DFT results

Calculations on Fe2Pd8Ag (C2/m, No. 12) with MACE-MPA-0 (machine-learned potential) yield a B0 of 147 GPa.

Calculations on In4AsPSb2 (I-4) with DFT-HSE06 yield an E_form of -0.3 eV atom⁻¹.

With DFT (LDA), we obtain for NbVO4 (Pmc21, No. 26) (remark: doubtful: it includes the strain energy of another functional's geometry) an E_form of -2.8 eV atom⁻¹.

Calculations on v_Ba^{0} in Ba2MgGa4Al3 (P-4m2, No. 115) (relative to the pure elements, supercell of 30 atoms) with SOGGA (remark: doubtful: it includes the strain energy of another functional's geometry) yield an energy of formation of 3.7 eV.

Calculations on ZrHf2Se5S (Cm, No. 8) with r2SCAN+D3(BJ) yield a V/N of 25 Å^3/atom.

With N12, we obtain for P_Al^{0} (site 2 of 3) in GaAl3PSb3 (R3m, No. 160) (32-atom supercell) a N(E) within ~0.4 eV of EF of 0.113 states/eV per atom.

Calculations on the (100) facet of YbNi2P2 (I4/mmm, No. 139) (slab thickness = 11.5 Å) with DFT-r2SCAN yield a mean nearest-neighbor separation of 2.350 Å, a slab thickness d between the centres of the outermost atoms of 9.773 Å and a minimum interatomic distance of 2.168 Å.

Calculations on the (010) facet of BaPbHgO2Br2 (Cm, No. 8) (slab thickness = 10.3 Å) with HISS+SOC (remark: doubtful: it includes the strain energy of another functional's geometry) yield a γ_surf of 0.3 J m⁻².

With DFT-PBEsol, we obtain for RhCo3 (P63/mmc, No. 194) a transverse sound velocity vt of the polycrystalline aggregate of 3.209 km/s and a Debye characteristic temperature from elastic data of 474.9 K.

With DFT-r2SCAN, we obtain for Cd4FeOTeSe3 (P1, No. 1) a V/N of 26 Å^3/atom.

Calculations on a neutral Br vacancy (site 2 of 2) in Sc7NiBr12 (R-3) (40-atom cell) with r2SCAN+rVV10 yield a cell spin magnetic moment of 3 μ_B and a max. atomic spin moment ms of 0.711 μ_B.

Calculations on Nb2VSi2 (P4/mbm, No. 127) with PET-OMat-S (machine-learned potential) yield a V/N of 15 Å^3/atom.

With DFT-HSE06, we obtain for Si_Ga (site 3 of 4) in InGa4P4As (Cm, No. 8) (1 out of 12) a calculated max. energy gap near EF of 1.900 eV and a calculated HOMO-LUMO energy gap ΔEHL of 0.000 eV.

Calculations on orthorhombic AgInSe2 with DFT-r2SCAN yield an E_form of -0.5 eV atom⁻¹. In experiments on AgInSe2 (I-42d), the formation enthalpy is -241.8 kJ/mol.

Calculations on a (110) thin film of MoCr (slab thickness of about 10 Å) with rVV10 yield an electron work function of 4.8 eV.

With optB88-vdW, we obtain for Hg_Cd in Cd2GeAs4 (Pnma, No. 62) (1 out of 8) a calculated HOMO-LUMO energy gap ΔEHL of 0.000 eV.

With r2SCAN+rVV10, we obtain for the (001) surface of ZnVO3 (P-1) (5.0 Å film) a max. atomic spin moment ms of 0.775 μ_B.

Calculations on Ga6P2AsSb3 (P1, No. 1) with r2SCAN-L yield a calculated max. energy gap near EF of 0.215 eV and a calculated HOMO-LUMO energy gap ΔEHL of 0.215 eV.

Calculations on a neutral Pt vacancy in Sc3Pt2Zn9 (C2/m) (28-atom cell, from the pure elements) with DFT-PBEsol yield an energy of formation of 2.8 eV.

With PET-MAD-S 1.6 (machine-learned potential), we obtain for BaGa2Se4 (Cccm) a V/N of 29 Å^3/atom.

Calculations on Li2MnBr2Cl2 (Pmm2, No. 25) with r2SCANh yield a calculated Eg of 4.2 eV.

With DFT-HSE06, we obtain for La3Ag2NiGa2Sn (Amm2) a calculated Eg of 0.0 eV.

With DFT-PBEsol, we obtain for Co_Ni (site 1 of 2) in TiNi3 (C2/m, No. 12) (1 out of 27) (remark: doubtful: the average over energy may be far from the value at the Fermi level itself, and can even change the other way) a N(E) within ~0.4 eV of EF of 0.530 states/eV per atom.

Calculations on v_As^{0} in InGa3AsSb3 (Pmm2, No. 25) (relative to the pure elements, supercell of 32 atoms) with SevenNet-l3i5 (machine-learned potential) yield an energy of formation of 1.9 eV.

Calculations on LaScAs2Te2 (Pmn21, No. 31) with MACE-MPA-0 (machine-learned potential) yield a modulus of rigidity (Hill average) of 29.89 GPa, a Hill-averaged Young's modulus of 76.31 GPa, a highest zone-center phonon frequency of the computed cell of 191.7 1/cm, a ΔE_mix vs. Pnma ScAsTe and Pnma LaAsTe of 26.75 meV atom⁻¹, a polycrystalline Poisson's ratio ν (Hill average) of 0.277 and a polycrystalline longitudinal sound velocity of 3.920 km/s.

Calculations on a (10-10) film of PtAg5 (about 13 Å thick ({11-20} on the underlying hexagonal axes)) with DFT-PBEsol yield an electron work function of 4.4 eV.

Calculations on ordered BaS0.25Se0.75 (R-3m, No. 166) with PET-MAD-S 1.6 (machine-learned potential) yield a V/N of 36 Å^3/atom.

With DFT-r2SCAN, we obtain for the (010) surface of ZrCuGa (Pnma) (6.2 Å film) a mean nearest-neighbor separation of 2.567 Å, a slab thickness d between the centres of the outermost atoms of 4.465 Å and a minimum interatomic distance of 2.436 Å.

Calculations on Pt8Pd (I4/mmm, No. 139) with DFT-r2SCAN yield a calculated Eg of 0.0 eV.

Calculations on Zr_Ti in TiV3In2C2 (P3m1, No. 156) (1 out of 4) with DFT-PBEsol yield a N(E) within ~0.4 eV of EF of 0.612 states/eV per atom.

Calculations on Sc_Ca in CaIrFeGe2 (I-4m2, No. 119) (1 out of 5) with DFT-r2SCAN yield a unit cell dimension a of 4.030 Å, a unit cell dimension c of 10.65 Å, a ⟨d⟩ from the doped site to its 16 NNs of 3.213 Å and a relative change in mean atomic volume of -1.642 %.

With DFT-HSE06, we obtain for CaYO4 (Cm, No. 8) a N(E) within ~0.4 eV of EF of 0.358 states/eV per atom.